Calculated properties

Within r2SCAN+rVV10, Ba2InO4 in I4/mmm, No. 139 is found to have a highest magnetic moment on any atom of 0.27 μB, a μ_0M_s of 0.10 T, a magnitude of the spin polarization at the Fermi level of 100 % and a FM stabilisation energy against the most favourable competing order of 5 meV per magnetic atom.

La2Te(112) in Pnma, No. 62 was studied in r2SCAN+rVV10 (remark: perhaps lowered by a distortion), where its surface energy equals 0.76 J/m^2.

SrAlTaO5 in C2/c, No. 15 was studied in r2SCAN+rVV10, where its E_f equals -3.36 eV/atom.

AgMg2GaS4 in I-42m, No. 121 was studied in r²SCAN, where its mass per unit volume equals 3.33 g cm⁻³, its decomposition energy (negative if stable) equals 12 meV per atom and its cohesive energy (E_coh) equals 3.76 eV/atom.

Gd2Co7-type Th2Fe7 was studied in PBEsol, where its average phonon-limited current spin polarization equals 15 %, its maximum spin polarization of the phonon-limited current over all directions equals 52 %, its abs(mean current spin polarization), e–ph scattering only equals 15 % and its phonon-limited resistivity along the most conductive direction at room temperature equals 112.09 μΩ cm.

CsCl-type YRh(211) was studied in r²SCAN, where its E_vac − EF equals 3.20 eV.

Within r2SCAN, from the optical spectrum, MnFe2Co3 in P4/mmm, No. 123 is found to have a free-carrier plasma energy of 4.76 eV.

Within r²SCAN, CaFe4Al8(110) in I4/mmm, No. 139 is found to have a surface energy of 1.74 J/m^2.

Within HSE06, on the structure from r2SCANh, of the electrons alone, at long wavelengths, ZnWN2 in P63mc, No. 186 is found to have a HSE06 refractive index of 3.304 and a HSE06 birefringence of 0.539.

Within HSE06, Ca2GeO4 in Pnma is found to have an ε∞ of 2.86, a frequency of the lowest-lying optic mode at the zone centre of 71 cm^-1 and a highest Γ-point phonon frequency including LO–TO splitting of 820 cm^-1.

Within HSE06, barite-type BaSeO4 is found to have a computed minimum direct band gap of 6.23 eV.

Fe4Ti2O9 in P1, No. 1 was studied in r2SCAN+U, where its B0 equals 192 GPa.

Within HSE06, with r2SCAN's spin-orbit correction, Sr3Sb2Te2S4 in R-3m, No. 166 is found to have a computed band gap energy Eg of the photodiode material of 1.05 eV.

Mg2TiO4 in P4122 was studied in r2SCAN+U, where its E_f equals -3.19 eV/atom. In experiments on Mg2TiO4 (Fd-3m), the formation enthalpy is -3.2041 eV/atom (298 K).

MnTi2F9 in P-3m1, No. 164 was studied in r2SCAN+U, where its B0 equals 87 GPa.

PaSc in P-6m2 was studied in r2SCAN+rVV10, where its photon-energy span of the hyperbolic band equals 0.00 eV, its C*ab equals 6, its lightness in CIE L*a*b* colour space equals 85, its CIELAB red–green component equals 5, its b* (yellowness/blueness) equals 3 and its smallest eigenvalue of the plasma frequency tensor equals 4.37 eV.

Cs2TeO4 in Pnma, No. 62 was studied in r2SCAN+rVV10, where its mass per unit volume equals 4.73 g cm⁻³, its decomposition energy (negative if stable) equals -93 meV per atom and its cohesive energy (E_coh) equals 3.79 eV/atom.

Ag6Si2O7 in P2/c, No. 13 was studied in HSE06, with r2SCAN's spin-orbit correction, where its computed band gap energy Eg of the photodiode material equals 1.59 eV.

Tl3NbS4 in I-43m was studied in r²SCAN, where its total magnetic moment per atom equals 0.00 Bohr magnetons per atom.

Within r2SCAN+U, BaNi2(AsO4)2 in R-3, No. 148 is found to have an E_f of -1.84 eV/atom.

Within a fit to the RPA's screening (on r2SCAN's bands), ordered Ga0.5Al0.5Sb in R3m, No. 160 is found to have an inverse screening length of 1.14 Å⁻¹.

YB6(111) in Pm-3m, No. 221 was studied in r²SCAN, where its surface energy equals 1.42 J/m^2.

Ag2GeO3 in P212121, No. 19 was studied in HSE06, where its computed minimum direct band gap equals 1.33 eV.

Within HSE06, Na2PtS3 in C2/m, No. 12 is found to have a computed band gap of 2.05 eV.

Ag2InGaO4 in P2/m, No. 10 was studied in HSE06, where its total magnetic moment per atom equals 0.00 Bohr magnetons per atom.

Within anisotropic Eliashberg theory in r2SCAN, La2PtGe in P21/m is found to have an anisotropic Migdal–Eliashberg critical temperature Tc calculated with r²SCAN of 0.0 K.

GaSiO3 in P-31m, No. 162 was studied in a fit to the RPA's screening (on r2SCAN's bands), where its inverse screening length equals 1.42 Å⁻¹.

Within Meep, on r2SCAN, Mn8Ge in Fmmm is found to have a 365 nm extinction ratio as a wire-grid polarizer of 28.3 dB and a pass-axis transmittance of the wire grid at 365 nm of 66 %.

GaTaO4 in Cmmm (no spin) was studied in r²SCAN, where its cell volume per atom equals 10.9 Å3/atom.

Ge3Te4 in C2/m (temperature: 300, mass of: Ge, mass: 145.0) was studied in Boltzmann equation in r2SCAN+rVV10, with Ge's mass set to 145 (remark: without scattering by electrons; metallic, and in good metals electrons carry most of the heat; the lattice part leaves out scattering by electrons, so may be too high), where its r2SCAN lattice thermal conductivity κ_lat in the b direction at room temperature from the Boltzmann transport equation with one element's mass altered equals 1.80 W m⁻¹ K⁻¹ and its c-axis lattice thermal conductivity at room temperature from the Boltzmann transport equation in r2SCAN with the atomic mass of one element altered equals 1.16 W m⁻¹ K⁻¹.

Within r²SCAN, Zn3InGaO6 in R3m is found to have a B0 of 167 GPa.

KMoO(PO4)Cl in P4/nmm was studied in r2SCAN+U, where its mass per unit volume equals 3.05 g cm⁻³ and its decomposition energy (negative if stable) equals -5 meV per atom.